Within r2SCAN, an O atom (bonded to 2 In and 2 Zn at 1.96 to 2.16 Å) in low-density amorphous InGaZnO4 (5.53 g/cm³) (pristine structure from quench run 2) (remark: such values missed their lab check; a learned potential made the glass) is found to have a ¹⁷O quadrupolar coupling constant C_Q of 1.81 MHz and an asymmetry ηQ of the quadrupole coupling tensor of 0.41.